Computed values

WMoTe4 (C2/m), sheet, 1 layer
functional: rev-vdW-DF2
electron affinity: 3.89 eV

In2S2Te (C2)
functional: PET-OMat-S (machine-learned potential)
energy of formation: -0.37 eV per atom

Zr3Al (Pm-3m), (111) surface, 10.1 Å film
functional: PBEsol
remark: doubtful: it includes the strain energy of another functional's geometry
surface energy: 1.87 J/m²

BiSbI6 (P312), 2D sheet, 2-layer stack
functional: r2SCAN+D3(BJ)
cleavage energy: 0.18 J/m²

6H-ZnS (P63mc), (10-10) surface, 7.6 Å film
functional: HSE06@PBE
calculated smallest direct gap: 2.121 eV
measured: bulk ZnS (6H, P63mc): band gap = 3.84 eV

AlB2-type titanium diboride
functional: PBE
remark: doubtful: it includes the strain energy of another functional's geometry
energy of formation: -1.05 eV per atom
measured: formation enthalpy = -324.1 kJ/mol (hexagonal)

zirconium oxide sulfide (P2_13)
functional: revPBE
remark: doubtful: it includes the strain energy of another functional's geometry
energy of formation: -2.39 eV per atom

Sn3SSe2 (P-3m1), (10-10) surface, film thickness 10.8 Å
functional: LAK
electron affinity: 3.94 eV

pyrite-type tin(IV) oxide, Sn-site Cr, 1/8 substitution
functional: optB88-vdW
net spin moment of the cell: 2 μB
largest spin moment on one atom: 2.012 μB

Li4Ag2BiSb (P-4m2)
functional: PBE
remark: doubtful: it includes the strain energy of another functional's geometry
energy of mixing from Li2AgBi and Li2AgSb in the F-43m structure: 1.719 meV/atom

Li2HOI (Pnma), (001) surface, film thickness 9.7 Å
functional: HSE06@PBE
calculated smallest direct gap: 4.782 eV

WMo2 (P-3m1), (0001) surface, film thickness 8.2 Å
functional: r2SCAN
surface energy: 3.36 J/m²

Ba2HfO4 (I4/mmm), (001) surface, film thickness 20.3 Å
functional: HSE06@PBE
ionization potential: 4.83 eV

Ge3Si3N8 (P31c)
functional: PET-OMat-S (machine-learned potential)
bulk modulus: 190 GPa

Mo3Al5 (Pmmm)
functional: LDA (VWN)
density of states within about 0.4 eV of the Fermi level: 0.636 states/eV per atom

Ag2PbSiS4 (Aem2)
functional: LDA
calculated band gap: 0.23 eV
measured: Ag2PbSiS4 (orthorhombic): band gap = 1.87 eV

3R-tungsten(IV) sulfide
functional: PBE0
calculated smallest direct gap: 3.084 eV
measured: smallest direct gap = 2.06 eV (3R, 77 K, A exciton transition energy, exciton binding not added)

Ge3SiO8 (P2/m), neutral Ge vacancy (site 2 of 2), 48-atom cell, from the pure elements
functional: SevenNet-l3i5 (machine-learned potential)
defect formation energy: 11.24 eV

In2Ga2SSe3 (P3m1), neutral S-on-Se antisite defect (site 1 of 3), -0.5% biaxial strain in the (0001) plane, 32-atom supercell
functional: PBE+D3(BJ)
mean outward shift of the defect site's first shell of neighbours: -0.019 Å
largest shift of a host atom: 0.021 Å

YTiGe (P4/nmm), neutral Y interstitial, 24-atom cell, μi = μi(pure element)
functional: rev-vdW-DF2
remark: doubtful: it includes the strain energy of another functional's geometry
defect formation energy: 3.70 eV

In5GaAs2PSb3 (Pm)
functional: PET-MAD-S 1.6 (machine-learned potential)
energy of formation: -0.27 eV per atom

TiNb5CrWC4 (Pm)
functional: r2SCAN
remark: doubtful: it includes the strain energy of another functional's geometry
energy of mixing from TiNb5W2C4 and TiNb5Cr2C4 in the Pm structure: 8.925 meV/atom

palladium ditelluride (Pa-3), (111) surface, film thickness 11.4 Å
functional: r2SCAN
mean distance to the nearest neighbour: 2.687 Å
distance between the film's outermost nuclei: 10.06 Å
shortest distance between two atoms: 2.644 Å

hafnium titanate (P-42_1m), (100) surface, film thickness 7.0 Å
functional: LDA
electron affinity: 5.22 eV

HfTaSi (Fmmm), Ta-site Nb, dopant: Nb, 25%
functional: PBE
lattice constant a: 5.165 Å
lattice constant b: 8.819 Å
lattice constant c: 9.129 Å
mean distance from the doped site to its 15 nearest neighbours: 3.097 Å
change in volume per atom: 0.251 %

rock-salt stannous selenide (Fm-3m), (001) surface, film thickness 9.0 Å
functional: WC
remark: doubtful: it includes the strain energy of another functional's geometry
surface energy: 0.30 J/m²

SiGe (Imm2), neutral Si vacancy (site 3 of 5), 30-atom cell, Si-rich
functional: PBEsol
defect formation energy: 2.66 eV

theta-Al2O3 (C2/m), (100) surface, 11.6 Å film
functional: HSE06@PBE
ionization potential: 8.31 eV

TiWNi4 (C2/m), (100) surface, film thickness 15.4 Å
functional: revPBE
remark: doubtful: it includes the strain energy of another functional's geometry
surface energy: 2.57 J/m²

diamond (carbon), P at a substitutional site, 1/54 substitution
functional: AM05
remark: doubtful
net spin moment of the cell: 0.001 μB
largest spin moment on one atom: 0.000 μB

Mn2NiO3 (P-3m1)
functional: PBEsol
net moment: 1.74 μB per atom

rock-salt indium mononitride (Fm-3m)
functional: PET-MAD-S 1.6 (machine-learned potential)
energy of formation: 0.04 eV per atom
measured: InN (P63mc): formation enthalpy = -4.8 kcal/mol (298 K)